Calculations on a neutral chromium antisite on the copper site in copper chromium disulfide (No. 160) (calculated in a cell of 28 atoms) with PBEsol yield a net μ_spin per cell of 23.99 μ_B and a highest spin magnetic moment among all atomic sites of 3.043 μ_B.
With r2SCAN, we obtain for a neutral oxygen interstitial in tungsten trioxide (No. 123) (biaxially strained by +2% in the (001) plane, cell of 32 atoms) (remark: doubtful: the moment doesn't fit the electron count, so bands are partly filled on this k-mesh) a net μ_spin per cell of 2.41 μ_B and a highest spin magnetic moment among all atomic sites of 1.611 μ_B.
With HSE03, we obtain for an antimony-for-sulfur substitution (4-fold site) in CdBiS2Br (No. 12) (1 out of 12) a net μ_spin per cell of 1 μ_B and a highest spin magnetic moment among all atomic sites of 0.239 μ_B.
Calculations on an antimony-for-cadmium substitution (site 4 of 4) in ordered Cd0.8Hg0.2Te (No. 8) (1 out of 12) with PBE (remark: doubtful: the moment doesn't fit the electron count, so bands are partly filled on this k-mesh) yield a net μ_spin per cell of 0.556 μ_B and a highest spin magnetic moment among all atomic sites of 0.123 μ_B.
Calculations on a neutral barium monovacancy in BaPt2S3 (No. 92) (calculated in a cell of 24 atoms) with PBE (remark: doubtful) yield a net μ_spin per cell of 0.281 μ_B and a highest spin magnetic moment among all atomic sites of 0.029 μ_B.
Calculations on neutral interstitial lithium in SrHfMoO6 (No. 216) (calculated in a cell of 36 atoms) with PBE (remark: doubtful) yield a net μ_spin per cell of 0.188 μ_B and a highest spin magnetic moment among all atomic sites of 0.053 μ_B.
With PBE, we obtain for an iron-for-gallium substitution in ordered Ga0.5Al0.5As0.5Sb0.5 (No. 25) (12.5% Fe doping) (remark: doubtful: the moment doesn't fit the electron count, so bands are partly filled on this k-mesh) a net μ_spin per cell of 3.862 μ_B and a highest spin magnetic moment among all atomic sites of 3.026 μ_B.
Calculations on a nitrogen-for-sulfur substitution (next to 1 S) in FeMg3S8 (No. 148) (12.5% N doping) with PBEsol (remark: doubtful: the moment doesn't fit the electron count, so bands are partly filled on this k-mesh) yield a net μ_spin per cell of 0.770 μ_B and a highest spin magnetic moment among all atomic sites of 0.331 μ_B.
Calculations on a neutral niobium monovacancy in ordered LiTa0.5Nb0.5O3 (No. 146) (calculated in a cell of 40 atoms) with PBE yield a net μ_spin per cell of 5 μ_B and a highest spin magnetic moment among all atomic sites of 0.780 μ_B.
Calculations on a neutral As vacancy (site 2 of 4) in In6AlAs7 (I-4m2) (28-atom cell) with PBE (remark: doubtful) yield a net μ_spin per cell of 0.387 μ_B and a highest spin magnetic moment among all atomic sites of 0.075 μ_B.
Calculations on a boron-for-germanium substitution (site 1 of 3) in ordered Ge1.5Si1.5N4 (No. 9) (1 out of 6) with PBE+D3(BJ) (remark: doubtful) yield a net μ_spin per cell of 0.496 μ_B and a highest spin magnetic moment among all atomic sites of 0.099 μ_B.
With LDA, we obtain for a neutral calcium antisite on the antimony site in CaMn2Sb2 (No. 164) (biaxially strained by -2.4% in the (0001) plane (ordered-cell indices), supercell of 30 atoms) a net μ_spin per cell of 0.135 μ_B and a highest spin magnetic moment among all atomic sites of 3.817 μ_B.